1. Ag3Au3Ge10P12 [#160]: r2SCAN+rVV10 theoretical bandgap 0.60 eV
2. NaAg3Sc4S8 [#160]: HSE06 hybrid DFT theoretical bandgap 1.66 eV